Simulation summary

C$_6$H$_{14}$Cl$_2$Na$_2$O$_9$S$_2$ (C2/c) | r2SCAN+rVV10 | E$_{exf}$ per unit area: 13.1 meV/Å^2 | energy cost per atom of exfoliating a layer: 10 meV per atom | monolayer ionization potential: 6.95 eV | monolayer electron affinity: 1.26 eV
Hf4 N5 Ti1(100) surface (I4/m), top layer HfN, then HfN and TiN | r2SCAN meta-GGA | outward relaxation of surface N atoms relative to the slab center: 0.00 Å | outward relaxation of surface Hf atoms relative to the slab center: -0.12 Å
Hf1 O8 Zr3 (P1), missing hafnium atom (VHf) | r2SCAN with HSE06 band edges (remark: further charges may be stable) | (−/2−) CTL above the VBM: 1.73 eV | (−/2−) CTL below the CBM: 3.81 eV | (2−/4−) CTL above the VBM: 1.80 eV | (2−/4−) CTL below the CBM: 3.73 eV
O3 Rh1 Y1(010) surface (Pnma), top layer half a layer of Rh, then O, from the bulk band edges | r2SCAN meta-GGA | ionisation energy: 6.02 eV
CoNi7Si8 (P-1), (01-1) surface, ending in Ni over Si, Ni, Si, Si and Ni | r2SCAN meta-GGA | mean in-plane tensile surface stress: 1.9 N/m
Ge3 N1 Zr5(11$\bar{2}$2) surface (P6$_3$/mcm), top layer Ge, then 2 Zr | r2SCAN meta-GGA | surface energy per unit area: 1.76 J/m2
RbV3O8 (P21/m), (010) surface, ending in VO over O | r2SCAN meta-GGA | surface energy per unit area: 0.41 J/m2
Cu10Sn3 (P63/m), (10-10) surface, ending in Cu2Sn over 2 Cu and, on the other side, ending in Sn over Cu5Sn | r2SCAN meta-GGA | surface energy γ̄ (mean of top and bottom surfaces): 1.04 J/m2 | mean direction-averaged surface stress (tensile positive): 2.3 N/m
Bi1 Ga1 In2 S6(001) surface (P2$_1$/m), top layer S, then S and Bi, from the bulk band edges | r2SCAN+rVV10 | electron affinity χ: 4.11 eV
Cd1 Mg1 Se4 Zn2(102) surface (I$\bar{4}$2m), top layer Cd1 Mg1 Se4 Zn2, then Cd1 Mg1 Se4 Zn2 | r2SCAN+rVV10 | surface energy per unit area: 0.54 J/m2
WAl2 (P6422), (10-10) surface, ending in W over 2 Al and, on the other side, ending in 2 Al over Al | r2SCAN meta-GGA | mean direction-averaged surface stress (tensile positive): 2.3 N/m
Ba2 Mn1 O6 Te1(111) surface (Fm$\bar{3}$m), top layer half a layer of Mn, then BaO$_3$, from the bulk band edges | HSE06 hybrid DFT | electron affinity χ: 1.50 eV
P2 S6 Te1(0001) surface (R3), top layer 3 S, then P, from the bulk band edges | HSE06 hybrid DFT | ionisation energy: 6.43 eV
C8H8BiCl3N4 (P-1) | r2SCAN+rVV10 | distance to the convex hull: 244 meV per atom | cohesive energy E$_c$: 4.60 eV per atom | mass density: 2.56 g cm⁻³ | formation energy E$_f$ calculated with spin–orbit coupling (SOC): -0.163 eV per atom
Ge1 Ni4 Si3(100) surface (Pm), top layer Si, then 2 Ni and, on the other side, top layer Ge, then Ni | r2SCAN meta-GGA | surface energy γ̄ (mean of top and bottom surfaces): 2.10 J/m2 | mean direction-averaged surface stress (tensile positive): 2.5 N/m
BiSbOS2 (P4/nmm) | r2SCAN+rVV10 | E$_{exf}$ per unit area: 31.1 meV/Å^2 | energy cost per atom of exfoliating a layer: 47 meV per atom | monolayer ionization potential: 4.82 eV | monolayer electron affinity: 4.31 eV
sapphire (Al$_2$O$_3$), zirconium–hydrogen defect pair (Zr$_{\mathrm{Al}}$–H$_{\mathrm{i}}$) | HSE06 hybrid DFT | E$_b$ (Fermi level at the valence band maximum, isolated defects minus complex): -0.24 eV | E$_b$ (Fermi level in the middle of the gap, isolated defects minus complex): -0.24 eV | E$_b$ (Fermi level at the conduction band minimum, isolated defects minus complex): 0.75 eV | E$_b$ (neutral defects, isolated defects minus complex): 3.45 eV
Mg23 Sr6(100) surface (Fm$\bar{3}$m), top layer half a layer of Mg, then Sr$_4$Mg$_3$ | r2SCAN meta-GGA | electron work function: 3.26 eV
Bi2 In1 Te4 (R$\bar{3}$m) | r2SCAN+rVV10 | E$_{exf}$ per unit area: 19.9 meV/Å^2 | energy cost per atom of exfoliating a layer: 47 meV per atom | exfoliation energy E$_{exf}$ referenced to a more stable stacking sequence: 20.8 meV/Å^2 | density of states D(E$_F$) of the free-standing layer: 0.47 per eV per atom | Φ$_{monolayer}$: 4.77 eV
beta-Ga$_2$O$_3$ (C2/m), nitrogen–vacancy defect pair (NO–VGa) | HSE06 hybrid DFT (remark: N_O–v_Ga can rearrange into a lower defect; v_Ga can rearrange into a lower defect) | E$_b$ ((N$_{\mathrm{O}}$–v$_{\mathrm{Ga}}$)$^{3-}$ from N$_{\mathrm{O}}^{0}$ + v$_{\mathrm{Ga}}^{3-}$, isolated defects minus complex): -0.16 eV
GaSe (C2/m) | r2SCAN+rVV10 | layer height h from lowest to highest nucleus: 5.22 Å | interlayer spacing in the crystal: 7.08 Å | shortest interatomic distance between layers: 3.71 Å
Ge1 La1 Pd1 Sn1(131) surface (Cmcm), top layer Pd, then LaSn | r2SCAN meta-GGA | outward relaxation of surface Pd atoms relative to the slab center: -0.60 Å
B4 Cr1 Y1(100) surface (Pbam), top layer B (out of YCrB$_2$), then B, YCrB (out of YCrB$_2$) and B | r2SCAN meta-GGA | outward relaxation of surface B atoms relative to the slab center: -0.32 Å
Br4 O1 W1 (I4), bromine-on-oxygen antisite (BrO) | r2SCAN+rVV10 with HSE06 band edges | zero-phonon line (ZPL) for hole capture at q = 0: 1.52 eV | relaxation energy for hole capture in charge state 0: 0.21 eV | avg. phonon energy (h⁺ capture at q = 0): 59 meV | lower bound on the electron–phonon coupling strength (Huang–Rhys S) for hole capture at defect charge 0: 3.6 | classical hole capture barrier from the configuration coordinate diagram (initial charge 0): 2.03 eV | peak emission energy E$_{em}$ for hole capture at charge 0 (if radiative): 1.31 eV